Relaxed structures from a DFT study of Cr on Ga's site at the Ga core of the perfect 60° dislocation in GaAs (F-43m)

They can include metastable forms and reference structures, such as a clean host or a free molecule. Learned potentials proposed many of the starting structures, and made any amorphous part.

The defect in the dipole's cell (As288CrGa287, charge +1, net moment 3.2 μB), relaxed in r2SCAN:
576
Lattice="18.9511 -19.7375 -0.8986 22.6495 19.7375 0.508 0 0 16.0337" pbc="T T T"
As 24.85 -0.422 -0.23
Ga 27.095 0.469 -0.234
As 23.024 -3.702 0.005
Ga 18.339 -2.878 -0.008
Ga 25.33 -2.856 0.01
Ga 23.188 -6.165 0.137
As 16.099 -3.753 0.081
As 20.639 -16.861 0.215
Ga 23.021 -16.025 0.208
As 23.188 -13.558 0.237
As 25.607 -10.274 0.229
Ga 20.932 -9.448 0.222
As 20.88 -6.987 0.16
As 27.955 -6.921 0.2
Ga 16.269 -6.194 0.222
As 30.314 -3.454 0.175
Ga 16.118 -16.028 0.281
As 16.273 -13.575 0.335
Ga 25.554 -12.765 0.251
Ga 18.581 -12.737 0.27
As 18.627 -10.281 0.269
Ga 27.953 -9.441 0.267
Ga 30.295 -6.008 0.266
Ga 14.065 -9.486 0.39
As 14.011 -7.062 0.391
Ga 11.644 -3.017 0.413
As 11.136 -0.643 0.378
As 11.779 -10.301 0.517
Ga 32.816 -2.762 0.479
Ga 9.475 -6.37 0.623
As 7.162 -7.052 0.729
As 9.469 -3.987 0.748
As 40.403 -0.437 0.671
Ga 35.869 0.492 0.735
As 33.356 -0.317 0.8
Ga 5.166 -2.858 0.879
As 36.44 2.897 0.862
Cr 30.766 0.582 0.991
Ga 32.117 3.929 1.021
Ga 34.432 7.027 0.969
As 5.701 -0.441 1.075
Ga 8.128 0.332 1.067
Ga 1.183 0.441 1.052
As 8.82 2.743 1.138
As 29.932 2.926 1.132
As 32.118 6.327 1.065
As 11.315 6.001 1.249
Ga 27.573 7.06 1.25
Ga 29.816 10.278 1.169
Ga 11.358 3.451 1.265
Ga 13.652 6.92 1.325
As 13.657 9.441 1.273
As 27.527 9.483 1.264
Ga 16.001 10.269 1.348
Ga 25.331 13.584 1.343
Ga 25.471 3.734 1.4
As 18.408 6.15 1.406
As 25.32 6.181 1.351
Ga 20.714 6.979 1.402
As 20.67 9.441 1.376
Ga 22.975 10.277 1.352
As 23.027 12.735 1.383
As 16.06 12.759 1.354
Ga 18.419 13.554 1.398
As 25.5 16.037 1.424
As 14.447 -0.541 1.542
As 16.256 2.833 1.461
As 23.228 2.858 1.503
Ga 18.561 3.684 1.49
As 18.608 16.021 1.462
Ga 20.983 16.861 1.47
As 21.38 -0.436 1.747
As 28.527 -0.206 1.74
Ga 16.68 0.386 1.665
Ga 23.644 0.418 1.731
As 19.524 -3.712 2.018
Ga 21.804 -2.877 1.979
As 26.631 -3.613 2.052
Ga 14.932 -2.926 2.067
Ga 28.969 -2.673 2.098
Ga 19.534 -16.02 2.226
Ga 22.043 -12.728 2.242
As 22.1 -10.26 2.228
Ga 24.433 -9.44 2.222
As 17.424 -7.009 2.226
As 24.405 -6.958 2.156
Ga 19.704 -6.167 2.155
Ga 26.736 -6.106 2.18
As 17.193 -16.882 2.268
As 19.711 -13.56 2.266
As 29.119 -10.318 2.29
Ga 17.486 -9.456 2.277
As 31.474 -6.889 2.303
Ga 15.178 -12.725 2.353
As 15.2 -10.291 2.38
Ga 12.87 -6.266 2.412
Ga 33.848 -6.116 2.449
As 12.748 -3.853 2.397
Ga 10.637 -9.527 2.543
As 33.989 -3.624 2.498
As 10.613 -7.127 2.6
Ga 36.425 -2.866 2.568
As 36.93 -0.43 2.701
Ga 39.328 0.425 2.681
Ga 6.073 -6.209 2.756
Ga 8.458 -3.094 2.793
As 6.156 -3.778 2.86
Ga 35.439 3.797 2.896
As 2.258 -0.417 3.049
Ga 32.327 0.773 2.963
As 33.148 3.086 3.018
As 35.534 6.217 2.958
As 9.042 -0.726 3.094
Ga 4.64 0.436 3.076
As 5.2 2.863 3.108
Ga 7.651 3.621 3.137
Ga 28.813 3.797 3.141
Ga 30.991 7.1 3.091
As 30.964 9.504 3.148
As 7.759 6.113 3.161
As 28.738 6.232 3.206
Ga 10.14 6.89 3.232
As 12.669 2.706 3.308
As 24.115 9.451 3.348
Ga 12.488 10.317 3.255
Ga 26.397 10.3 3.28
As 26.426 12.737 3.331
Ga 13.148 0.238 3.426
As 26.611 2.909 3.417
Ga 14.992 3.635 3.422
As 14.88 6.121 3.353
As 21.886 6.157 3.411
Ga 17.208 6.964 3.396
Ga 24.167 7 3.358
As 17.18 9.442 3.36
Ga 19.508 10.261 3.38
As 19.569 12.729 3.399
Ga 21.898 13.562 3.396
Ga 24.426 16.886 3.443
As 19.775 2.857 3.518
Ga 22.053 3.701 3.488
As 22.09 16.022 3.463
As 17.906 -0.443 3.716
As 24.905 -0.416 3.749
Ga 20.171 0.41 3.708
Ga 27.156 0.508 3.656
As 23.028 -3.698 4.012
Ga 18.34 -2.876 3.999
Ga 25.336 -2.855 4.011
Ga 23.191 -6.162 4.143
As 16.1 -3.749 4.09
As 20.64 -16.861 4.222
Ga 23.022 -16.024 4.216
As 23.19 -13.557 4.245
As 25.61 -10.271 4.236
Ga 20.933 -9.447 4.229
As 20.882 -6.985 4.167
As 27.963 -6.913 4.208
Ga 16.272 -6.19 4.23
As 30.337 -3.426 4.179
Ga 16.12 -16.031 4.286
As 16.276 -13.578 4.342
Ga 25.555 -12.763 4.258
Ga 18.581 -12.737 4.277
As 18.628 -10.281 4.276
Ga 27.956 -9.435 4.274
Ga 30.302 -5.981 4.273
Ga 14.072 -9.475 4.399
As 14.014 -7.054 4.4
Ga 11.643 -3.017 4.421
As 11.135 -0.644 4.386
As 11.787 -10.282 4.528
Ga 32.855 -2.732 4.508
Ga 9.474 -6.371 4.631
As 7.162 -7.054 4.735
As 40.408 -0.436 4.675
Ga 35.89 0.456 4.721
As 9.469 -3.988 4.756
As 33.481 -0.31 4.785
Ga 5.165 -2.857 4.888
As 36.459 2.872 4.865
Ga 32.137 3.993 5.044
Ga 34.443 7.052 4.982
As 5.699 -0.44 5.083
Ga 8.126 0.333 5.076
Ga 1.184 0.441 5.057
As 8.82 2.744 5.146
As 32.129 6.376 5.085
As 29.913 3.11 5.179
Ga 27.581 7.042 5.224
Ga 29.815 10.274 5.173
Ga 11.358 3.452 5.273
As 11.316 6.002 5.256
Ga 13.653 6.922 5.333
As 13.657 9.444 5.28
As 27.531 9.47 5.257
Ga 25.461 3.737 5.416
As 18.409 6.151 5.414
As 25.322 6.182 5.357
Ga 20.715 6.98 5.41
As 20.67 9.442 5.384
Ga 16.001 10.272 5.354
Ga 22.975 10.277 5.359
As 23.026 12.736 5.391
As 16.059 12.763 5.358
Ga 18.419 13.557 5.404
Ga 25.331 13.584 5.351
As 25.498 16.038 5.433
As 16.258 2.835 5.469
As 23.223 2.857 5.506
Ga 18.562 3.685 5.497
As 18.608 16.024 5.465
Ga 20.983 16.862 5.475
As 14.448 -0.539 5.55
As 21.394 -0.435 5.742
Ga 16.681 0.387 5.673
Ga 23.663 0.419 5.708
As 28.295 -0.359 5.764
As 19.525 -3.711 6.025
Ga 21.805 -2.877 5.984
As 26.612 -3.654 6.061
Ga 14.933 -2.923 6.075
Ga 28.958 -2.766 6.116
Ga 30.28 0.904 6.093
Ga 19.535 -16.022 6.234
Ga 22.041 -12.732 6.25
As 22.096 -10.266 6.236
Ga 24.427 -9.45 6.23
As 17.426 -7.009 6.234
As 24.393 -6.974 6.164
Ga 19.706 -6.166 6.162
Ga 26.721 -6.133 6.188
As 17.198 -16.883 6.275
As 19.711 -13.563 6.274
As 29.119 -10.317 6.297
Ga 17.488 -9.456 6.285
As 31.476 -6.887 6.308
Ga 15.182 -12.726 6.36
As 15.203 -10.291 6.387
Ga 12.872 -6.261 6.421
As 12.748 -3.849 6.406
Ga 33.851 -6.123 6.461
As 34.009 -3.639 6.51
Ga 10.64 -9.516 6.554
As 10.614 -7.119 6.61
Ga 36.44 -2.865 6.58
As 36.96 -0.433 6.704
Ga 39.34 0.421 6.691
Ga 6.073 -6.211 6.763
Ga 8.458 -3.094 6.801
Ga 32.566 0.723 6.843
As 6.156 -3.779 6.867
Ga 35.46 3.793 6.887
As 33.173 3.084 7.007
As 35.541 6.214 6.962
As 9.041 -0.726 7.102
As 2.255 -0.416 7.059
Ga 4.637 0.437 7.085
As 5.2 2.863 7.117
Ga 7.651 3.621 7.145
Ga 30.993 7.125 7.109
Ga 28.762 3.915 7.178
As 7.759 6.113 7.169
As 28.716 6.318 7.237
Ga 10.14 6.891 7.239
As 30.964 9.524 7.162
As 12.67 2.707 7.316
Ga 12.488 10.319 7.262
Ga 26.401 10.289 7.28
As 26.428 12.729 7.335
Ga 13.148 0.239 7.434
As 26.604 2.911 7.43
Ga 14.993 3.636 7.429
As 14.881 6.122 7.361
As 21.889 6.156 7.418
Ga 17.209 6.965 7.404
Ga 24.17 7.002 7.366
As 17.179 9.444 7.367
As 24.116 9.452 7.355
Ga 19.508 10.263 7.388
As 19.568 12.731 7.407
Ga 21.897 13.563 7.404
As 19.775 2.856 7.526
Ga 22.052 3.699 7.496
As 22.088 16.024 7.472
Ga 24.424 16.887 7.451
As 17.912 -0.442 7.721
Ga 20.179 0.41 7.708
Ga 27.053 0.492 7.71
As 24.832 -0.434 7.774
As 23.02 -3.707 8.02
Ga 18.341 -2.877 8.007
Ga 25.328 -2.871 8.019
As 16.101 -3.749 8.097
As 20.641 -16.862 8.231
Ga 23.022 -16.025 8.225
As 25.608 -10.275 8.245
Ga 20.931 -9.451 8.238
As 20.877 -6.989 8.176
As 27.959 -6.922 8.217
Ga 16.272 -6.19 8.237
Ga 23.185 -6.171 8.152
As 30.339 -3.44 8.196
Ga 16.123 -16.034 8.291
As 16.277 -13.58 8.35
As 23.189 -13.558 8.254
Ga 25.554 -12.766 8.267
Ga 18.582 -12.739 8.285
As 18.626 -10.283 8.285
Ga 27.955 -9.441 8.283
Ga 30.301 -5.996 8.283
Ga 14.072 -9.477 8.405
As 14.015 -7.055 8.407
Ga 11.644 -3.014 8.43
As 11.135 -0.641 8.395
As 11.787 -10.285 8.534
Ga 32.872 -2.748 8.511
Ga 9.474 -6.366 8.641
As 7.161 -7.047 8.747
As 40.408 -0.436 8.692
Ga 35.911 0.442 8.722
As 9.469 -3.984 8.765
As 33.515 -0.331 8.784
Ga 5.164 -2.858 8.896
As 36.463 2.866 8.866
Ga 32.138 3.974 9.034
Ga 34.444 7.047 8.984
As 5.697 -0.441 9.092
Ga 8.125 0.332 9.084
Ga 1.183 0.441 9.071
As 32.132 6.361 9.087
As 8.819 2.743 9.155
As 29.899 3.123 9.166
Ga 29.814 10.284 9.188
Ga 11.358 3.451 9.281
As 11.315 6.002 9.264
Ga 13.652 6.921 9.341
Ga 27.564 7.073 9.262
As 13.657 9.442 9.288
As 27.524 9.493 9.279
Ga 25.455 3.738 9.43
As 18.41 6.151 9.422
As 25.316 6.184 9.37
Ga 20.717 6.979 9.418
As 20.671 9.443 9.392
Ga 16.002 10.269 9.364
Ga 22.976 10.278 9.368
As 23.026 12.736 9.399
As 16.061 12.758 9.37
Ga 18.42 13.556 9.416
Ga 25.332 13.581 9.357
As 25.498 16.036 9.44
As 16.259 2.834 9.477
As 23.218 2.858 9.52
Ga 18.564 3.684 9.506
As 18.611 16.022 9.481
Ga 20.985 16.862 9.488
As 14.451 -0.539 9.557
Ga 16.685 0.387 9.679
Ga 23.63 0.418 9.739
As 21.371 -0.44 9.76
As 28.273 -0.362 9.772
As 19.522 -3.714 10.034
Ga 21.801 -2.881 9.994
As 26.604 -3.66 10.07
Ga 14.934 -2.923 10.083
Ga 28.946 -2.774 10.12
Ga 30.258 0.909 10.056
Ga 19.535 -16.023 10.243
As 22.094 -10.268 10.245
Ga 24.425 -9.454 10.238
As 17.423 -7.011 10.243
As 24.39 -6.978 10.173
Ga 19.703 -6.169 10.171
Ga 26.717 -6.14 10.195
As 17.199 -16.884 10.283
As 19.71 -13.564 10.283
Ga 22.04 -12.734 10.258
As 29.118 -10.321 10.307
Ga 17.487 -9.458 10.293
As 31.475 -6.894 10.319
Ga 15.182 -12.727 10.366
As 15.202 -10.293 10.395
Ga 12.873 -6.262 10.428
As 12.749 -3.85 10.414
Ga 33.85 -6.129 10.471
As 34.004 -3.642 10.527
Ga 10.64 -9.518 10.56
As 10.614 -7.121 10.618
Ga 36.437 -2.867 10.594
As 36.947 -0.433 10.727
Ga 39.334 0.421 10.709
Ga 6.073 -6.207 10.775
Ga 8.458 -3.092 10.811
Ga 32.544 0.732 10.794
As 6.156 -3.776 10.877
Ga 35.462 3.791 10.884
As 33.173 3.08 11.005
As 35.54 6.213 10.967
As 9.042 -0.725 11.111
As 2.254 -0.417 11.072
Ga 4.637 0.436 11.096
As 5.199 2.862 11.127
Ga 30.997 7.116 11.113
Ga 7.65 3.62 11.154
Ga 28.766 3.894 11.197
As 7.758 6.111 11.178
As 28.721 6.303 11.25
Ga 10.139 6.888 11.248
As 30.966 9.517 11.169
As 12.67 2.707 11.324
Ga 12.488 10.313 11.271
Ga 26.395 10.301 11.3
As 26.426 12.738 11.349
Ga 13.15 0.239 11.441
As 26.602 2.909 11.443
Ga 14.993 3.635 11.438
As 14.881 6.12 11.368
As 21.886 6.157 11.429
Ga 17.209 6.963 11.413
Ga 24.166 7.002 11.38
As 17.181 9.441 11.377
As 24.114 9.452 11.366
Ga 19.509 10.262 11.397
As 19.569 12.73 11.418
Ga 21.898 13.563 11.414
As 19.774 2.857 11.537
Ga 22.052 3.7 11.512
As 22.088 16.023 11.484
Ga 24.425 16.885 11.461
As 17.906 -0.443 11.734
Ga 20.17 0.41 11.727
Ga 27.054 0.494 11.731
As 24.831 -0.434 11.787
As 23.017 -3.708 12.03
Ga 18.34 -2.877 12.017
Ga 25.324 -2.87 12.03
As 16.1 -3.75 12.106
As 20.637 -16.862 12.242
Ga 23.02 -16.026 12.235
Ga 20.93 -9.451 12.247
As 20.876 -6.99 12.185
As 27.954 -6.927 12.226
Ga 16.272 -6.191 12.246
Ga 23.184 -6.171 12.161
As 30.321 -3.454 12.201
Ga 16.125 -16.033 12.297
As 23.187 -13.56 12.263
Ga 25.553 -12.768 12.276
Ga 18.581 -12.739 12.293
As 18.625 -10.283 12.294
As 25.606 -10.277 12.253
Ga 27.953 -9.445 12.292
Ga 30.295 -6.007 12.29
As 16.276 -13.579 12.358
Ga 14.072 -9.477 12.413
As 14.014 -7.055 12.416
Ga 11.644 -3.016 12.438
As 11.137 -0.642 12.402
As 11.787 -10.285 12.541
Ga 32.835 -2.77 12.52
Ga 9.475 -6.369 12.649
As 40.398 -0.435 12.709
Ga 35.878 0.453 12.738
As 7.162 -7.052 12.755
As 9.469 -3.987 12.773
As 33.444 -0.334 12.761
Ga 5.166 -2.857 12.906
As 36.462 2.869 12.868
Ga 32.145 3.97 13.034
Ga 34.445 7.048 12.989
As 5.7 -0.441 13.101
Ga 8.127 0.333 13.093
Ga 1.179 0.441 13.083
As 32.134 6.358 13.094
As 8.82 2.743 13.164
As 29.914 3.113 13.188
Ga 29.815 10.278 13.195
Ga 11.358 3.45 13.29
As 11.315 6 13.273
Ga 13.653 6.919 13.349
Ga 27.566 7.063 13.271
As 13.658 9.44 13.297
As 27.526 9.486 13.288
As 18.408 6.15 13.432
As 25.317 6.18 13.38
Ga 20.715 6.978 13.429
As 20.67 9.441 13.402
Ga 16.002 10.266 13.373
Ga 22.974 10.278 13.378
As 23.026 12.736 13.408
As 16.061 12.756 13.379
Ga 18.419 13.556 13.426
Ga 25.331 13.584 13.37
As 16.257 2.834 13.486
As 23.225 2.859 13.532
Ga 18.561 3.684 13.516
Ga 25.467 3.734 13.454
As 18.607 16.024 13.495
As 25.499 16.038 13.451
Ga 20.982 16.862 13.499
As 14.447 -0.541 13.567
Ga 16.681 0.386 13.691
As 21.379 -0.437 13.773
As 28.273 -0.361 13.786
Ga 23.641 0.422 13.757
As 19.523 -3.712 14.044
Ga 21.802 -2.878 14.006
As 26.602 -3.656 14.08
Ga 14.933 -2.925 14.092
Ga 28.944 -2.772 14.13
Ga 24.425 -9.452 14.247
As 24.39 -6.976 14.182
Ga 19.704 -6.168 14.181
Ga 26.717 -6.136 14.204
Ga 30.21 0.951 14.216
As 17.186 -16.882 14.296
Ga 19.529 -16.022 14.254
As 19.707 -13.564 14.292
Ga 22.039 -12.733 14.267
As 22.094 -10.267 14.254
As 29.117 -10.321 14.316
Ga 17.487 -9.456 14.303
As 17.424 -7.01 14.252
As 31.473 -6.897 14.327
Ga 15.184 -12.723 14.375
As 15.202 -10.29 14.404
Ga 12.872 -6.264 14.437
As 12.748 -3.851 14.423
Ga 33.847 -6.131 14.478
As 33.992 -3.643 14.531
Ga 10.641 -9.521 14.569
As 10.615 -7.123 14.627
Ga 36.423 -2.865 14.604
As 36.903 -0.425 14.746
Ga 39.314 0.426 14.72
Ga 6.073 -6.21 14.782
Ga 8.459 -3.094 14.819
Ga 32.617 0.753 14.8
As 6.157 -3.778 14.885
Ga 35.478 3.804 14.886
As 33.191 3.1 15.01
As 35.541 6.221 14.974
As 9.043 -0.727 15.119
As 2.259 -0.417 15.078
Ga 4.64 0.436 15.104
As 5.2 2.863 15.135
Ga 30.997 7.113 15.121
Ga 7.651 3.62 15.163
Ga 28.809 3.896 15.245
As 7.758 6.112 15.187
As 30.967 9.514 15.177
As 12.669 2.706 15.333
As 28.723 6.303 15.26
Ga 10.139 6.888 15.257
Ga 12.487 10.311 15.28
Ga 26.397 10.296 15.308
As 26.633 2.896 15.449
Ga 14.991 3.635 15.447
As 14.88 6.12 15.378
As 21.887 6.156 15.437
Ga 17.208 6.963 15.422
Ga 24.167 7.003 15.388
As 17.179 9.441 15.386
As 24.114 9.452 15.374
Ga 19.508 10.261 15.406
As 19.569 12.728 15.426
As 26.427 12.734 15.357
Ga 21.898 13.561 15.422
Ga 13.148 0.238 15.451
As 19.773 2.856 15.546
Ga 22.051 3.698 15.52
As 22.09 16.021 15.491
Ga 24.426 16.886 15.469
As 17.906 -0.444 15.742
Ga 20.171 0.409 15.736
